Computed values

Compound  System  Theory  Sphere-integrated magnetic moment on the N after 43.17 fs [Bohr magnetons]  Sphere-integrated magnetic moment on the N after 56.76 fs [Bohr magnetons]  Sphere-integrated magnetic moment on the N after 72.92 fs [Bohr magnetons]
pristine (10-10) facet of AlN  recoil ejection of N from the surface, 12.51 eV N recoil perpendicular to and away from the surface, site 0.84 Å below the outermost atom, 4 N–Al surface bonds, cell area 0.93 nm², 0 K, one run  r2SCAN molecular dynamics  1.51  1.67  1.79